r²SCAN+rVV10 with HSE06 band edges predicts that F-43m CdS(111)A on R3m Sb2TeSe2(0001) (remark: this method missed its lab check) has a valence band lineup (CdS measured from Sb2TeSe2) of -0.46 eV.
r²SCAN+rVV10 with HSE06 band edges gives the hexagonal MoS2 (0001)/trigonal GeO2 (10-10) heterojunction a valence band lineup (MoS2 measured from GeO2) of 3.79 eV and a conduction band lineup (MoS2 measured from GeO2) of -0.19 eV.
r²SCAN+rVV10 with HSE06 band edges predicts that I4/mmm Bi2O2Se(103) on Immm RbO(001) (remark: this method missed its lab check) has a valence band lineup (Bi2O2Se measured from RbO) of -0.65 eV.
r²SCAN+rVV10 with HSE06 band edges predicts that the orthorhombic ZnSb (001)/wurtz-stannite Cu2CdSiS4 (010) heterojunction has a valence band lineup (ZnSb measured from Cu2CdSiS4) of 1.58 eV and a conduction band lineup (ZnSb measured from Cu2CdSiS4) of -0.20 eV.
r²SCAN+rVV10 with HSE06 band edges predicts that the tetragonal SrS2 (100)/orthorhombic Cd2GeAs4 (100) heterojunction has a valence band lineup (SrS2 measured from Cd2GeAs4) of -0.36 eV and a conduction band lineup (SrS2 measured from Cd2GeAs4) of 1.26 eV.
r²SCAN+rVV10 with dielectric-dependent hybrid r²SCAN band edges predicts that I-42d MgSiAs2(001) on F-43m CuBr(100), fit 2 (remark: not checked against measurements) has a valence band lineup (MgSiAs2 measured from CuBr) of -0.15 eV.
r²SCAN+rVV10 with dielectric-dependent hybrid r²SCAN band edges predicts that I-42d ZnSnSb2(101) on I-42d AgGaTe2(101), fit 2 (remark: this method missed its lab check) has a valence band lineup (ZnSnSb2 measured from AgGaTe2) of 0.40 eV and a conduction band lineup (ZnSnSb2 measured from AgGaTe2) of -0.44 eV.
r²SCAN+rVV10 with HSE06 band edges predicts that the trigonal Mg3Nb6O11 (11-20)/rhombohedral GeTe (11-20) heterojunction (remark: this method missed its lab check) has a valence band lineup (Mg3Nb6O11 measured from GeTe) of -0.16 eV.
r²SCAN+rVV10 with dielectric-dependent hybrid r²SCAN band edges predicts that the tetragonal ZnSnAs2 (101)/tetragonal AgInS2 (101) heterojunction, fit 2 (remark: this method missed its lab check) has a valence band lineup (ZnSnAs2 measured from AgInS2) of 0.71 eV and a conduction band lineup (ZnSnAs2 measured from AgInS2) of -0.42 eV.
r²SCAN+rVV10 gives the cubic InP (100)/chalcopyrite MgGeAs2 (001) heterojunction (remark: not checked against measurements) a valence band lineup (InP measured from MgGeAs2) of -0.15 eV.
r²SCAN+rVV10 with dielectric-dependent hybrid r²SCAN band edges gives the cubic InSb (100)/chalcopyrite ZnSnSb2 (100) heterojunction, fit 3 (remark: not checked against measurements) a valence band lineup (InSb measured from ZnSnSb2) of -0.08 eV and a conduction band lineup (InSb measured from ZnSnSb2) of -0.34 eV.
r²SCAN+rVV10 with HSE06 band edges predicts that the tetragonal PrSF (001)/cubic C (100) heterojunction (remark: 4f levels left out) has a valence band lineup (PrSF measured from C) of -1.45 eV and a conduction band lineup (PrSF measured from C) of -4.68 eV.
r²SCAN+rVV10 with HSE06 band edges gives the hexagonal KSnAs (10-10)/trigonal BaMg2Bi2 (0001) heterojunction (remark: this method missed its lab check) a valence band lineup (KSnAs measured from BaMg2Bi2) of -0.06 eV.
r²SCAN+rVV10 with HSE06 band edges predicts that R-3m RbHoS2(0001) on P-3m1 SrMg2Bi2(0001) (remark: 4f levels left out; this method missed its lab check) has a valence band lineup (RbHoS2 measured from SrMg2Bi2) of 0.18 eV.
HSE predicts that I-42d ZnSnP2(101) on I-42d CuInSe2(101), fit 2 (remark: this method missed its lab check) has a valence band lineup (ZnSnP2 measured from CuInSe2) of 0.06 eV.
r²SCAN+rVV10 with HSE06 band edges gives the cubic PbTe (100)/tetragonal AlInAs2 (100) [zincblende (110)] heterojunction (remark: this method missed its lab check) a valence band lineup (PbTe measured from AlInAs2) of 0.11 eV and a conduction band lineup (PbTe measured from AlInAs2) of -1.09 eV.
HSE predicts that I-42d AgInS2(101) on I-42d CdGeAs2(101), fit 2 (remark: this method missed its lab check) has a valence band lineup (AgInS2 measured from CdGeAs2) of -0.32 eV and a conduction band lineup (AgInS2 measured from CdGeAs2) of 0.68 eV.
r²SCAN+rVV10 with HSE06 band edges gives the orthorhombic Cd2GeAs4 (001)/tetragonal TeO2 (100) heterojunction a valence band lineup (Cd2GeAs4 measured from TeO2) of 2.23 eV and a conduction band lineup (Cd2GeAs4 measured from TeO2) of -1.16 eV.
r²SCAN+rVV10 with HSE06 band edges gives F-43m AlAs(110) on P3121 BiPO4(10-10) a valence band lineup (AlAs measured from BiPO4) of 2.66 eV and a conduction band lineup (AlAs measured from BiPO4) of -0.27 eV.
r²SCAN+rVV10 with HSE06 band edges gives the rhombohedral Bi2Te3 (0001)/orthorhombic La2TiO5 (001) heterojunction a valence band lineup (Bi2Te3 measured from La2TiO5) of 1.09 eV and a conduction band lineup (Bi2Te3 measured from La2TiO5) of -3.92 eV.
r²SCAN+rVV10 with HSE06 band edges gives Pa-3 ZnSe2(100) on F-43m SiC(100) a valence band lineup (ZnSe2 measured from SiC) of 2.60 eV and a conduction band lineup (ZnSe2 measured from SiC) of 2.03 eV.
r²SCAN+rVV10 with HSE06 band edges gives the chalcopyrite MgGeP2 (101)/tetragonal AgGaSe2 (101) heterojunction, fit 3 (remark: this method missed its lab check) a valence band lineup (MgGeP2 measured from AgGaSe2) of -0.14 eV.
r²SCAN+rVV10 with HSE06 band edges gives the rhombohedral Ga2O3 (10-11)/hexagonal BeO (10-10) heterojunction a valence band lineup (Ga2O3 measured from BeO) of -0.52 eV and a conduction band lineup (Ga2O3 measured from BeO) of -5.48 eV.
r²SCAN+rVV10 with HSE06 band edges predicts that the layered LiNbO2 (0001)/orthorhombic SrCaSn (001) heterojunction (remark: this method missed its lab check) has a valence band lineup (LiNbO2 measured from SrCaSn) of -0.60 eV and a conduction band lineup (LiNbO2 measured from SrCaSn) of 1.15 eV.